DFT results

Compound, System, Theory, Remark, Initial-state O 1s core-level shift (CLS) from the mean O binding energy in the defect-free film [eV], Initial-state ΔBE(O 1s) vs. the same atom without the defect [eV]
InGaZnO4 in the amorphous state, "O atom (bonded to 2 In and 1 Ga; 2.75 Å from the defect) at interstitial H (charge +1; as a hydroxyl; nearest metals In at 2.6 Å, In at 2.6 Å, In at 2.8 Å, Ga at 3.3 Å and In at 3.3 Å)", DFT-r2SCAN, "not checked against measurements; a learned potential made the glass; without the cell's charged background, about 0.2 eV higher per unit of positive charge; with the core hole its sign may differ", -0.22, 0.14